{"formula": "C₄Cl₄S₃", "sg": "No. 2", "xc": "LDA", "remark": "doubtful: it includes the strain energy of another functional's geometry", "formation energy per atom [eV/atom]": 0.00}
{"formula": "HfSnK₂Se₄", "sg": "No. 2", "xc": "PET-OMat-S (machine-learned potential)", "formation energy per atom [eV/atom]": -0.98}
{"formula": "RhNaF₆", "sg": "No. 148", "xc": "r2SCAN", "formation energy per atom [eV/atom]": -2.00}
{"formula": "Al₅Ru₂Ti", "sg": "No. 47", "xc": "PBEsol", "formation energy per atom [eV/atom]": -0.41}
{"formula": "SiMnSe₄", "sg": "No. 12", "xc": "rVV10", "formation energy per atom [eV/atom]": -0.35}
{"formula": "InAuPdZr", "sg": "No. 216", "xc": "RPA@r2SCAN", "formation energy per atom [eV/atom]": -0.64}
{"formula": "MnFe3Te4", "sg": "P-42m", "xc": "PET-OMat-S (machine-learned potential)", "formation energy per atom [eV/atom]": 0.09}
{"formula": "NiO2", "sg": "P42/mnm", "xc": "r2SCAN+rVV10", "formation energy per atom [eV/atom]": -0.82}
{"formula": "TiCo₆Si₄", "sg": "No. 187", "xc": "PBEsol", "formation energy per atom [eV/atom]": -0.64}
{"formula": "ordered Ta₀.₅Nb₀.₅S₄", "sg": "No. 89", "xc": "PET-OMat-S (machine-learned potential)", "formation energy per atom [eV/atom]": -0.55}
{"formula": "Pb₇SiC₄", "sg": "No. 156", "xc": "HSE06", "remark": "doubtful: it includes the strain energy of another functional's geometry", "formation energy per atom [eV/atom]": 0.90}
{"formula": "ordered Mg₀.₅Cd₀.₅S", "sg": "No. 156", "xc": "HSE06", "formation energy per atom [eV/atom]": -1.18}